Calculations on one impact of a neutral 50 eV Ar atom on reconstructed bare β-Si3N4(0001) (incident along the normal, aimed at a point 0.1 Å from the highest atom, which is N, on a line that passes 0.10 Å from N at the top and 1.47 Å from Si 0.6 Å below the top, slab at 0 K, depths below the host's highest atom, negative above it) with r2SCAN molecular dynamics (remark: one trajectory, not a mean) yield an E_kin,slab(t = 39 fs) of 27.81 eV, an E_kin,slab(t = 92.3 fs) of 9.19 eV, an E_kin,slab(t = 137 fs) of 10.89 eV, an E_kin,slab(t = 185.2 fs) of 8.33 eV, an E_kin,slab(t = 216.2 fs) of 6.32 eV and an E_kin,slab(t = 257.7 fs) of 5.77 eV.
Calculations on one impact of a neutral 50 eV Ar atom on bare Si(111), with adatoms and rest atoms (2×2) (incident along the normal, on a line that passes 1.28 Å from Si 1.3 Å below the top and 1.35 Å from Si 1.8 Å below the top, slab at 0 K, depths below the host's highest atom, negative above it) with r2SCAN molecular dynamics (remark: one trajectory, not a mean) yield an E_kin,slab(t = 0.8 fs) of 0.00 eV, an E_kin,slab(t = 5 fs) of 0.00 eV, an E_kin,slab(t = 9.2 fs) of 0.00 eV, an E_kin,slab(t = 13.5 fs) of 0.04 eV, an E_kin,slab(t = 17.9 fs) of 0.71 eV and an E_kin,slab(t = 20.9 fs) of 3.14 eV.
Calculations on one impact of a neutral 25 eV Kr atom on a-SiO2 bearing 4.1 Si–CH3 groups per nm² (incident along the normal, aimed at a point 0.1 Å from the highest Si atom, on a line that passes 1.28 Å from H 1.7 Å above the top and 1.40 Å from C 0.8 Å above the top, slab at 0 K, depths below the host's highest atom, negative above it) with r2SCAN molecular dynamics (remark: the total energy wasn't well conserved; one trajectory, not a mean; a learned potential made the glass) yield an E_kin,slab(t = 50.8 fs) of 6.10 eV, an E_kin,slab(t = 82.3 fs) of 12.39 eV, an E_kin,slab(t = 163.6 fs) of 9.93 eV, an E_kin,slab(t = 199.9 fs) of 9.47 eV, an E_kin,slab(t = 234.9 fs) of 9.03 eV and an E_kin,slab(t = 302.2 fs) of 9.25 eV.
Calculations on one impact of a neutral 25 eV Cl atom on clean TiN(100) surface (incident along the normal, on a line that passes 1.08 Å from N at the top and 1.12 Å from Ti 0.2 Å below the top, slab at 0 K, depths below the host's highest atom, negative above it) with r2SCAN molecular dynamics (remark: the total energy wasn't well conserved; one trajectory, not a mean) yield an E_kin,slab(t = 224.3 fs) of 7.36 eV and an E_kin,slab(t = 350.3 fs) of 7.07 eV.